First-principles data

RPBE predicts that the (11-21) surface of YNiIn (P-62m) has an adsorption energy of whole N2 in RPBE of -0.43 eV.
r²SCAN predicts that GaRh2Si (P21/m, monoclinic) has a net moment of 0.00 μB per atom.
vdW-DF-cx predicts that TiSe3 (P21/m, monoclinic) has a density of 4.89 g/cm³, an energy above competing phases of 107 meV/atom and a states at Fermi level of 0.43 per eV per atom.
r2SCAN+rVV10 predicts that Y2HfTe5 (C2/m) has a net moment of 0.00 μB per atom.
PBE electron-phonon scattering with PBE bands corrected to HSE06, in an energy-diffusion equation gives 10 µm of 2H-C, doped to 2e15 cm⁻³ an electrons' drift velocity at breakdown of 1.51 10⁷ cm/s.
r2SCAN+rVV10 gives delafossite CoAgO2 (R-3m, rhombohedral) a net moment of 0.00 μB per atom.
GGA-PBE gives CaLi (Pm-3m, cubic) an energy of formation of 0.01 eV per atom.
GGA-PBE predicts that Au3PS4 (Pmn21) has an energy of formation of -0.03 eV per atom.
r²SCAN gives Ag2HfS3 (Cmce) a density of 6.68 g/cm³, an energy above competing phases of 7 meV/atom and a cohesive energy of 4.45 eV/atom.
PBE barriers and bonds in kinetic Monte Carlo predicts that the Rh epilayer grown at 30 monolayers/s on a (100)-oriented Rh substrate at 750 K has a log10 of the islands per cm² of 12.65 and a seed left bare at 1 ML of 7.57 %.
HSE predicts that Na3H3O2 (C2/m, monoclinic) has a calculated band gap of 5.28 eV.
r²SCAN predicts that a neutral Ag vacancy in Ag2Au3S5 (C2/m) has a change of the net moment by a vacancy of 0.00 μB.
r²SCAN predicts that InAcSi (P-6m2, hexagonal) has a volume of 27.7 Å³ per atom.
r2SCAN+rVV10 gives Hg3SiO5 (P21/m, monoclinic) a net moment of 0.00 μB per atom.
r2SCAN+rVV10 predicts that antimonselite (Sb2Se3) has a net moment of 0.00 μB per atom.
the study of a defect (r2SCAN+rVV10, against HSE06's band edges) gives H in an interstitial position (H_i) in BaAsSe3 (P21/c, monoclinic) a defect's formation energy in mid-gap, under the growth that favours it of 1.38 eV.
VASP (PBEsol with hybrid band edges) gives BAs, doped with 10^18.45 cm⁻³ Be, grown at 900 °C with anion share 1 (remark: an upper limit) a log10 of the compensating charge per cm³ of 12.
r2SCAN+rVV10 gives La2Ni2Cd (P4/mbm) a density of 7.68 g/cm³, an energy above competing phases of 10 meV/atom, a cohesive energy of 4.24 eV/atom and a states at Fermi level of 0.65 per eV per atom.
r²SCAN gives Sn3CuRu2Ta3 (021) (Cc, monoclinic) (remark: may be polar) a surface energy of 2.00 J/m².
DD-RSH-CAM, with the vacuum from r2SCAN+rVV10 gives Bi4TlO4Cl7 (010) (C2221, orthorhombic) an ionisation energy by DD-RSH-CAM of 8.45 eV and an electron affinity by DD-RSH-CAM of 4.87 eV.
r2SCAN+rVV10 gives fcc Ag (without spin polarization) an energy of formation of 0.00 eV per atom.
r²SCAN gives Mo3LaB3 (221) (Pm-3n, cubic) (remark: perhaps lowered by a distortion) a surface energy of 1.24 J/m².
Our DFT code (r2SCAN, Freysoldt) predicts that threefold-coordinated oxygen vacancy in polar HfO2 at Δμ(O) = −2 eV has a relaxation energy of the first electron of 1.04 eV, an optical depth of the first electron of 3.27 eV and a binding energy of 0.000 eV.
r2SCAN+rVV10 predicts that wurtzite BeTe (P63mc, hexagonal) has a volume of 22.4 Å³ per atom.
r²SCAN predicts that cubic perovskite TaSrO3 has a net moment of 0.00 μB per atom.
VASP (PBEsol) gives zinc-doped AlSb with a dopant concentration of 10^19.3 cm⁻³, annealed at 350 °C after growth at 400 °C, an anion share of 0.45 and a hydrogen partial pressure of 10^−3 bar a log10 of the holes per cm³ of 19.30, an acceptor level of 0.0303 eV and a supersaturation of -0.144 eV.
r²SCAN gives Ni7La3B2 (R-3m, rhombohedral) a calculated band gap of 0.00 eV.
r2SCAN+rVV10 gives SnPbO2 (P4mm, tetragonal) an energy of formation of -1.37 eV per atom.
GGA-PBEsol gives Al5CuNd3 (P2/m, monoclinic) (compare: mixture) (remark: 4f levels left out) a volume in PBEsol of 21.85 Å³ per atom and a formation energy in PBEsol of -0.425 eV per atom.
r²SCAN predicts that AlAuAc (Pnma, orthorhombic) has a density of 9.95 g/cm³, an energy above competing phases of 63 meV/atom, a cohesive energy of 4.22 eV/atom and a states at Fermi level of 0.79 per eV per atom.
GGA-PBEsol gives BiY3O4I4 (Pmm2, orthorhombic) a volume of 23.8 Å³ per atom.
r²SCAN predicts that In4Ir4Sc (R-3m, rhombohedral) has a volume of 18.2 Å³ per atom.